HSE06+D3 gives Mg2GeS3 (P-3m1) a computed least direct gap of 2.13 eV, a density of 3.41 g/cm³ and an energy above competing phases of 90 meV/atom.
HSE06 gives SiTe2 (No. 72) a computed band gap of 1.1 eV.
r2SCAN+U gives Cs2VO3 (No. 63) a computed least direct gap of 1.25 eV and a computed band gap with spin-orbit coupling of 1.21 eV.
HSE06 predicts that Ca2MgAs2 (No. 36) has a computed band gap of 1.9 eV.
HSE06 with spin-orbit coupling where it matters, over all directions gives KPt2S3 (No. 166) a mean electron effective mass of 0.49 m_e.
r2SCANh predicts that NdNbO4 (I41/amd) (remark: 4f levels left out) has a computed band gap of 5.6 eV.
HSEsol predicts that AgHg2GaSCl3 (No. 2) has a computed band gap of 1.9 eV.
HSE06 gives theta-Al2O3 (temperature: 300, grain: 20) a lattice thermal conductivity along c at 300 K by the Boltzmann equation in HSE06 of 33.95 W/(m K). In the lab, Al2O3 (sapphire, R-3c) shows a thermal conductivity of 0.4 W/(cm K) (single crystal, along c, 300 K).
r2SCAN predicts that the (1 0 1) surface of Sc3TiN3 (No. 8) has a surface energy of 1.6 J/m2.
r2SCAN gives the (1 0 0) surface of NaAu3Hf2O6 (No. 12) an ionization energy of 5.3 eV.
r2SCAN gives cubic antiperovskite Mn3CuN a bulk modulus of 133 GPa.
r2SCAN gives Zr3V3O (No. 227) a largest atomic moment of 0.95 μB, a magnetisation of 0.10 T and a size of the spin polarisation at Fermi level of 28 %.
HSE06 predicts that chalcopyrite BeSiN2 (No. 122) (temperature: 300) has a lattice thermal conductivity along c at 300 K by the Boltzmann equation in HSE06 of 216.71 W/(m K).
r2SCAN predicts that MgScN2 (R-3m) has a formation energy of -1.2 eV/atom.
r2SCAN+D4 gives the (001) surface of Pt5AlTe2 (I4/mmm) a work function of 4.0 eV.
r2SCAN+rVV10 predicts that Ag3Pb2Si3P6 (No. 217) has a volume of 20 Å³/atom.